1. ScTiCu4SiAl in P4/mmm: PET-OMAD-S (machine-learned potential) (remark: without LO-TO splitting) ω_max(Γ) 316 cm^-1
2. CsScO2 in R-3m: PET-MAD-S 1.6 (machine-learned potential) lowest optical phonon frequency at Γ (imaginary shown as negative) 72.69 cm^-1, lattice thermal conductivity at 300 K, averaged over x, y and z 6.997 W m-1 K-1, phonon thermal conductivity perpendicular to the c-axis at 300 K 7.432 W m-1 K-1, c-axis lattice thermal conductivity at 300 K 6.127 W m-1 K-1, direction-averaged lattice contribution to the thermal conductivity at 300 K with every element isotopically pure 6.997 W m-1 K-1
3. ZrV2N in P4/nmm: PET-MAD-S 1.6 (machine-learned potential) bulk modulus K 195 GPa
4. B27 TiSi, (001) plane strained biaxially by +1%: PBEsol volume 14.7 Å^3/atom
5. CsRb5Au2Br4 in C2/m, (001) plane strained biaxially by -1.5%: PBEsol total (electronic + ionic) dielectric constant 5.7
6. W5Mo3 in P-4m2: HISS (remark: doubtful) near-Fermi-level density of states (DOS, window half-width ≈ 0.2 eV) 0.211 states/eV per atom
7. SnCu in Cmcm: r2SCAN formation enthalpy 0.10 eV per atom
8. MgBe2Zn2Te5 in R3m: PET-OMAD-S (machine-learned potential) shear modulus (VRH average) 23.08 GPa, Young's modulus E in the Hill approximation 59.74 GPa, elastic stiffness constant C11 82.45 GPa, elastic stiffness constant C12 30.23 GPa, elastic stiffness constant C13 27.63 GPa, elastic stiffness constant C33 100.7 GPa
9. Rb2ZrCl2I4 in C2/m, (001) plane strained biaxially by +1%: rMS-RPBEl calculated smallest direct gap 2.367 eV
10. InGeSb2 in R-3m, at the lattice parameters of InSnSb2: HISS calculated bandgap 0.00 eV
11. HfTa2Mo in P4/mmm: r2SCAN volume 18.3 Å^3/atom
12. BeZnS2 in R3m, -0.8% biaxial strain in the (0001) plane: MACE-MPA-0 (machine-learned potential) volume 17.1 Å^3/atom